## Ca₄Pd₂Ga₃ [C2/m]
r²SCAN results
width of the photon-energy range with hyperbolic dispersion: 0.00 eV
⟨ε2^inter⟩ (800–2500 nm): 38

## K₂ReBr₂Cl₄ [C2/m]
r2SCAN+rVV10 results
n-type DOS effective mass: 3.5 m_0
conduction-band effective DOS at 300 K: 1.6e+20 cm⁻³
energy separation to the next conduction band of the same spin: 0.04 eV
effective hole mass: 2.2 m_0
m*_DOS,h: 3.3 m_0
effective valence band density of states (300 K): 1.5e+20 cm⁻³

## Hf₄Al₂CN [P3̄m1]
r²SCAN results
bare intraband plasma frequency ħω_p: 4.01 eV
minimum unscreened plasma energy over polarizations: 3.64 eV
ħω of the lowest plasmon: 17.33 eV
opaque-surface solar absorptance α_sol: 48 %
luminous transmittance of a 10 nm thick film: 29 %
width of the photon-energy range with hyperbolic dispersion: 0.00 eV

## Rb2NaTlF6 [Fm-3m]
r2SCAN + SOC results
r2SCAN+SOC band gap: 4.39 eV